α-cristobalite SiO2(101) surface with 4.9 single silanol groups per nm², O atom (in CH3Cl3MoO; bonded to C and Mo) of the adsorbed product of the step O-MoCl4* + MeOH → O-MoCl3(OMe)* + HCl (earlier: MoCl5 binds at O-H and loses Cl as HCl), coverage 0.61 per nm²; PBEsol ΔSCF on r2SCAN+rVV10 geometries (remark: its lab check passed, but had no case like this; the product may have lower forms); O 1s XPS peak position on a binding-energy scale zeroed at the adsorbate-free surface's vacuum level and calibrated with one measured line: 538.20 eV; O 1s BE shift from the substrate signal: 0.26 eV
bare, unpassivated amorphous Al2O3, surface O atom (bonded to 2 Al, and to Ti of the adsorbate; 0.1 Å above the adsorbate-free surface's top heavy atom; one of 2 alike) beside reacted TiCl4 (split into Cl3Ti (on Al and O) and Cl (on Al)), coverage 0.90 per nm²; HSE06 ΔSCF on r2SCAN+rVV10 geometries (remark: its lab check passed, but had no case like this; one small patch, and a learned potential made the glass; other products may be lower); O 1s XPS peak position on a binding-energy scale zeroed at the adsorbate-free surface's vacuum level and calibrated with one measured line: 537.22 eV; O 1s BE shift from the substrate signal: 0.39 eV
hydroxylated m-HfO2(-111) slab with 2.3 singly coordinated and 2.3 bridge-bonded OH groups per nm² of surface, surface O atom (bonded to Hf, and to Si of the adsorbate; accepting an H bond from O; level with the adsorbate-free surface's top heavy atom) beside the adsorbed product of the step O-H* + SiPh(OMe)3 → O-SiPh(OMe)2* + MeOH, coverage 0.76 per nm²; r2SCAN ΔSCF on r2SCAN+rVV10 geometries (remark: its lab check passed, but had no case like this; the product may have lower forms); O 1s XPS peak position on a binding-energy scale zeroed at the adsorbate-free surface's vacuum level and calibrated with one measured line: 535.18 eV; O 1s BE shift from the substrate signal: -0.02 eV; initial-state O 1s chemical shift referenced to the substrate signal: -0.58 eV; final-state component of the O 1s CLS (referenced to the substrate line): 0.56 eV
Ru(0001)-p(2×2)-O (θ = 1/4, hcp sites), O atom (bonded to C, and to 2 Ru of the surface) of intact adsorbed HCHO, coverage 0.99 per nm²; PBEsol ΔSCF on r2SCAN+rVV10 geometries; Fermi-referenced O 1s XPS binding energy calibrated to a single measured peak: 530.82 eV